Al1 Cs1 S2 (C2/c) was studied in GLLB-SC, where its orientationally averaged effective hole mass (harmonic average) equals 2.342 m_e. Ag1 Ni3 Pt2 (Cm) (in the Ru$_{3}$Pt$_{2}$Ag lattice) was studied in r²SCAN, where its calculated energy band gap equals 0.00 eV. Within LDA, PtMoSe3Te (Pm) is found to have a volume of 21.1 Å3/atom. Within TASK, Ag3 Br1 I2 (Imm2) is found to have an orientationally averaged effective hole mass (harmonic average) of 0.582 m_e. Cd5 Mg1 S6 (C222) was studied in PBEsol, where its effective mass of electrons equals 0.15 m_e. Al8 Ca1 Y3 (R3m) ((0001) biaxial strain, ε = -3%) was studied in TASK, where its average DOS within approximately ±0.4 eV of the Fermi level equals 0.442 states/eV per atom. Within HSE06, strontium dioxide (C2/c) (under +0.75% shear between [010] and [001]) is found to have a calculated E$_{g}$^dir of 5.408 eV, a strain energy per atom of 0.105 meV/atom and a τ$_{shear}$ of 0.279 GPa. Ag3 Br6 Cl1 I2 (C2/m) was studied in r²SCAN, where its E$_{f}$ equals -0.37 eV per atom. Al5 As5 B2 P2 (R3m) ((0001) biaxial strain, ε = +1%) was studied in SCAN, where its orientationally averaged effective hole mass (harmonic average) equals 0.308 m_e. Fr2 H6 Hf1 (P$\bar{3}$m1) was studied in PET-MAD-S 1.6+D3(BJ) (machine-learned potential), where its B$_{0}$ equals 13 GPa. Within MS2, Co3 Fe5 Ni1 Pt1 (P4mm) is found to have a net magnetization of 2.11 μB/atom. Ag1 Co3 Cu2 In2 (R3m) was studied in PBEsol (remark: doubtful: the cells may be in different spin or electronic states, so their differences needn't come from the stated change), where its net magnetization equals 0.07 μB/atom. Within r²SCAN, In3 La1 O12 Y4 (P$\bar{1}$) is found to have an effective mass of electrons of 0.44 m_e. Within PBEsol, N2 Se1 Ti2 (P$\bar{3}$m1) is found to have an average DOS within approximately ±0.2 eV of the Fermi level of 0.170 states/eV per atom, a shear modulus (VRH average) of 71.86 GPa, a modulus of elasticity (Hill average) of 188.1 GPa, a C$_{11}$ of 267.7 GPa, a C$_{12}$ of 156.5 GPa and a C$_{13}$ of 97.61 GPa. Within rev-vdW-DF2, Cl6 Co1 Ni1 (R3m) is found to have a spin polarization near E$_{F}$ of 45.68 %, a highest spin magnetic moment among all atomic sites of 0.750 Bohr magnetons and a total-energy difference E − E(ordered P$\bar{3}$1m) of 0.935 meV/atom. hexagonal WO3 (P6/mmm) (+1.12% shear strain between [1-100] and [0001]) was studied in PBEsol, where its effective mass of electrons equals 0.24 m_e. In the lab, unstrained WO3 (P21/c) shows an electron mass of 0.9 m_e (298 K, approximate value).